{"compound": "orthorhombic zinc silicon nitride", "space_group": "#33", "system": "biaxially strained by +0.5% in the (001) plane", "method": "DFT (PBEsol)", "volume [A^3/atom]": 10.3}
{"compound": "OsAgCsO4", "space_group": "#82", "system": "using the CsNaOsO4 cell parameters", "method": "HSE06 hybrid DFT", "computed direct band gap [eV]": 2.011}
{"compound": "SnAgTi", "space_group": "#216", "method": "PBEsol+DMFT", "remark": "not the ground state", "long-time d-shell moment in the paramagnet (maximum over sites) [μB]": 0.660, "max. d-shell μ_inst [μB]": 1.788, "mass enhancement m*/m": 1.524}
{"compound": "Cd2MgS3", "space_group": "#71", "method": "DD-r2SCANH", "computed direct band gap [eV]": 1.964}
{"compound": "TaSc2LiO6", "space_group": "#146", "method": "r2SCAN meta-GGA", "formation energy [eV atom⁻¹]": -3.37}
{"compound": "HfV3C4", "space_group": "Pm-3m", "method": "DFT (PBEsol)", "theoretical density [g/cm3]": 8.152, "mean nearest-neighbour (NN) spacing [Å]": 2.130, "unit-cell parameter a [Å]": 4.259, "average Hf-site bond length (6 nearest neighbors) [Å]": 2.130}
{"compound": "Ir3Mg", "space_group": "#44", "system": "3 GPa", "method": "HISS+SOC", "average DOS within approximately ±0.2 eV of the Fermi level [states/eV per atom]": 0.358, "⟨v_F⟩ [10⁵ m/s]": 6.545}
{"compound": "Ga2InN2As", "space_group": "#156", "system": "biaxially strained by +2.4% in the (10-10) plane", "method": "DFT (PBEsol)", "minimum optical phonon frequency ω_min at the Γ point (imaginary modes negative) [cm^-1]": 58.75}